First-principles data

At the SevenNet-l3i5+D3(BJ) (machine-learned potential) level, neutral V_{Cl} (site 2 of 2) in aluminium trichloride (AlCl3) [C2/m, no. 12] (Cl-rich chemical potentials, 32 atoms per supercell, biaxial ε_∥ = +2.4% in (001)) shows an energy of formation of 2.56 eV.

According to r2SCAN+rVV10, neutral Mo_{i} in Mo3ReS6Se2 [Cm, no. 8] (vs. pure elements, 24 atoms/cell) (remark: doubtful: it includes the strain energy of another functional's geometry) has an energy of formation of 1.39 eV.